DFT results

crystal; case; method; remark; result
Si–O bond-breaking reaction of the OH⁻ anion with the hafnium silicate cluster Si(OH)3-OHf(OH)3 in water; plus 3 explicit H2O, etchant conc. 1 M, proceeding associatively; ωB97M-V/C-PCM//B3LYP-D4; "this method missed its lab check; in ωB97M-V/SMD it lies below a neighboring minimum, so is no barrier from that side; includes the metal's uptake of water; the metal may hold too few waters; forms with a further bridge, which can be much lower, were left out"; relative free energy of the second transition structure (H transfer) at 25 °C, with the sum of the isolated reactants set to zero -47.7 kJ mol⁻¹
the aqueous oxidation of the Ge-H bond of Ge(GeH3)(OH)2-H (a cluster model of germanium) by HO2⁻; 3 further explicit waters, etchant at 1 mol/L, multistep oxidation; ωB97M-V/SMD//B3LYP-D4; "this method missed its lab check; probably too high, as this functional overestimates saddles with a long O-O bond"; ΔG‡ of TS2 measured from the separated reactants at 25 °C (H–O formation with Ge–H and O–O scission) 106.5 kJ mol⁻¹
Si–Cl bond cleavage in SiCl2(OH)-Cl via acid hydrolysis with H3O⁺ in water; plus 3 explicit H2O, etchant conc. 1 M, proceeding associatively; r2SCAN-D4/SMD//B3LYP-D4; "this method missed its lab check; in ωB97M-V/SMD it lies below a neighboring minimum, so is no barrier from that side; probably too high, as the hydronium must stay beside the bond"; relative free energy of the second transition structure (H transfer) at 25 °C, with the sum of the isolated reactants set to zero 58.0 kJ mol⁻¹
the aqueous oxidation of the Ge-H bond of GeF3-H by H2O2; 3 further explicit waters, etchant at 1 mol/L, multistep oxidation; r2SCAN-D4/SMD//B3LYP-D4; "this method missed its lab check; in ωB97M-V/SMD it lies below a neighboring minimum, so is no barrier from that side"; relative free energy of the second transition structure (H transfer) at 25 °C, with the sum of the isolated reactants set to zero 14.6 kJ mol⁻¹
NH4⁺-assisted Si–Ge cleavage by aqueous HF2⁻ in the SiH2(GeH3)-GeH3 model of SiGe; microsolvated by 3 additional H2O, c(preassociated etchant) = 1 mol/L, associative path; r2SCAN-D4/SMD//B3LYP-D4; "this method missed its lab check; no saddle was found, so a constrained structure stands in for it; in ωB97M-V/SMD it lies below a neighboring minimum, so is no barrier from that side"; Gibbs free energy of TS2 (Si–Ge bond cleavage) relative to the separated reactants at 25 °C 84.3 kJ mol⁻¹
aqueous-phase scission of the tantalum–oxygen bond in TaO(OH)2-OTaO(OH)2 (a molecular model for Ta2O5) by H2O2 (whose oxygen–oxygen bond stays intact); 3 additional explicit waters, etchant concentration 1 mol/L, via initial coordination of the entering group to the metal; ωB97M-V/C-PCM//B3LYP-D4; "this method missed its lab check; in ωB97M-V/SMD it lies below a neighboring minimum, so is no barrier from that side; includes the metal's uptake of water; the metal may hold too few waters; forms with a further bridge, which can be much lower, were left out"; relative free energy of the second transition structure (H transfer) at 25 °C, with the sum of the isolated reactants set to zero -94.6 kJ mol⁻¹
Si-N bond-breaking reaction in wet etching of silicon nitride by aqueous HF plus H3O⁺ (cluster model Si(NHSiH3)2(NH2)-NH2); microsolvated by 3 additional H2O, c(preassociated etchant) = 1 mol/L, associative path; r2SCAN-D4/SMD//B3LYP-D4; "this method missed its lab check; in ωB97M-V/SMD it lies below a neighboring minimum, so is no barrier from that side"; G(TS2, 2 H transfers) − G(separated reactants) at 25 °C -68.8 kJ mol⁻¹
acidic hydrolysis of Si(OSiH3)(NH2)2-NHSiH3 (a SiON cluster model) at the Si-N bond by H3O⁺ in aqueous solution; plus 3 explicit H2O, etchant conc. 1 M, proceeding associatively; LC-ωPBE-D3(BJ)/SMD//B3LYP-D4; "this method missed its lab check; in ωB97M-V/SMD it lies below a neighboring minimum, so is no barrier from that side"; "relative free energy of the second transition structure (H transfer) at 25 °C, with the sum of the isolated reactants set to zero -7.1 kJ mol⁻¹; ΔG(separated reactants → TS3) at 25 °C with 2 H transfers in TS3 -6.9 kJ mol⁻¹"
aqueous etch step in which the Si-O bond of the Ti-silicate cluster Si(OH)3-OTi(OH)3 is acid-hydrolyzed with H3O⁺; plus 3 explicit H2O, etchant conc. 1 M, proceeding associatively; ωB97M-V/SMD//B3LYP-D4; "this method missed its lab check; in ωB97M-V/SMD it lies below a neighboring minimum, so is no barrier from that side; includes the metal's uptake of water; the metal may hold too few waters; forms with a further bridge, which can be much lower, were left out"; relative free energy of the second transition structure (H transfer) at 25 °C, with the sum of the isolated reactants set to zero 60.6 kJ mol⁻¹
oxidation of the Ge–Ge bond in the germanium cluster model GeHF2–GeH3 by HO2⁻ in aqueous solution; reactants plus 3 explicit H2O, etchant conc. 1 M, multistep oxidative route; ωB97M-V/C-PCM//B3LYP-D4; "this method missed its lab check; probably too high, as this functional overestimates saddles with a long O-O bond"; ΔG(TS2) vs. separated reactants (Ge–O formation, Ge–Ge and O–O scission, H transfer, 25 °C) 44.6 kJ mol⁻¹
the aqueous cleavage of the Si-Si bond of Si(SiH3)2(OH)-SiH3 (a cluster model of silicon) by F⁻; 6 further explicit waters, etchant at 1 mol/L, associative path; LC-ωPBE-D3(BJ)/SMD//B3LYP-D4; "this method missed its lab check; no saddle was found, so a constrained structure stands in for it"; G(TS2) − G(separated reactants) for the Si–Si bond-breaking step at 25 °C 82.7 kJ mol⁻¹
H3PO4-mediated hydrolytic B-O cleavage of B(OH)2-OSi(OH)3 (a cluster representing borosilicate glass) in water; plus 3 explicit H2O, etchant conc. 1 M, proceeding associatively; ωB97M-V/SMD//B3LYP-D4; "this method missed its lab check; in ωB97M-V/SMD it lies below a neighboring minimum, so is no barrier from that side"; "G(TS2, 2 H transfers) − G(separated reactants) at 25 °C 53.7 kJ mol⁻¹; Gibbs free energy of TS3 (B-O bond cleavage) relative to the separated reactants at 25 °C 55.3 kJ mol⁻¹"
aqueous Si-Ge scission with OH⁻ as the etching species (SiH(GeH3)2-GeH3 cluster for SiGe); plus 3 explicit H2O, etchant conc. 1 M, proceeding associatively; PBE0-D3(BJ)/SMD//B3LYP-D4; "this method missed its lab check; no saddle was found, so a constrained structure stands in for it"; Gibbs free energy of TS2 (Si–Ge bond cleavage) relative to the separated reactants at 25 °C 56.6 kJ mol⁻¹
aqueous reaction of the H2F3⁻ ion with B(OH)2-OSi(OH)3 (a model cluster for borosilicate glass) that breaks the B–O bond; plus 3 explicit H2O, etchant conc. 1 M, proceeding associatively; r2SCAN-D4/SMD//B3LYP-D4; "this method missed its lab check; in ωB97M-V/SMD it lies below a neighboring minimum, so is no barrier from that side"; relative free energy of the second transition structure (H transfer) at 25 °C, with the sum of the isolated reactants set to zero 5.2 kJ mol⁻¹
Ge–Si hydrolysis (cluster: GeH(GeH3)(SiH3)-SiH3, model for: SiGe, reagent and solvent: water); 3 additional explicit water molecules, pure water, direct pathway without an adduct; LC-ωPBE-D3(BJ)/SMD//B3LYP-D4; "this method missed its lab check; in ωB97M-V/SMD it lies below a neighboring minimum, so is no barrier from that side"; G(TS2, 2 H transfers) − G(separated reactants) at 25 °C 197.6 kJ mol⁻¹
H3PO4 attack on GeH2(GeH3)–OH (molecular model of germanium) in water with cleavage of the Ge–O bond; plus 3 explicit H2O, etchant conc. 1 M, proceeding associatively; PBE0-D3(BJ)/SMD//B3LYP-D4; "this method missed its lab check; no saddle was found, so a constrained structure stands in for it"; Gibbs free energy of TS2 (Ge–O bond cleavage) relative to the separated reactants at 25 °C 17.0 kJ mol⁻¹